Computed values

| Formula | Space group | Theory | Remark | Lowest ω_opt(Γ) (< 0 if imaginary) [cm-1] |
|---|---|---|---|---|
| AgIn6Sb | P4/mmm | MACE-MPA-0 (machine-learned potential) | doubtful: it relaxed to a cell whose proportions differ from the given one's by over 8% | -26.61 |
| cubic Ni3SnS4 | P-43m | PBEsol | - | 83.74 |